First-principles data

| formula | space group | system | method | remark | uniaxial stress, positive in tension [GPa] |
|---|---|---|---|---|---|
| Au4InBi | R3 | +3% uniaxial strain along [0001] | DFT-PBEsol | - | 0.910 |
| Cu7In3 | C2 | -2% uniaxial strain along [010] | DFT-PBE | doubtful | -1.893 |
| orthorhombic CdPb$_3$SeTe$_3$ | Pmmm | -2.4% axial strain in the [010] direction | DFT (LDA) | - | -3.476 |
| orthorhombic BiGaIn$_2$Sb$_2$ | Imm2 | -4.5% strain along [001], no Poisson relaxation | DFT (LDA) | - | -3.068 |
| orthorhombic Ga$_3$In$_2$Sb$_5$ | Imm2 | -3.6% strain along [100], no Poisson relaxation | optB88-vdW | - | -2.878 |
| tetragonal Pb$_4$SSe$_3$ | P4/mmm | -3% axial strain in the [001] direction | DFT-r2SCAN | - | -4.718 |
| CuAu-ordered AsGa$_2$Sb | - | +4.5% axial strain in the [001] direction | DFT-PBE | doubtful | 3.034 |
| YNi2B2C | I4/mmm | -3% uniaxial strain along [001], other dimensions held | DFT-PBEsol | doubtful | -8.781 |
| tetragonal Co$_5$NiTi$_4$ | P4/mmm | +0.8% axial strain in the [100] direction | DFT-PBE | - | 1.014 |
| orthorhombic AlCo$_2$Cu$_2$ | Imm2 | -0.5% axial strain in the [100] direction | DFT-PBEsol | doubtful | -0.593 |
| Bi2Se | P-3m1 | +2.4% uniaxial strain along [11-20] | PBE+D3(BJ) | - | 0.903 |
| cubic Ag$_2$InMg | Fm$\bar{3}$m | -3% axial strain in the [111] direction | PBE+D3 | - | -3.924 |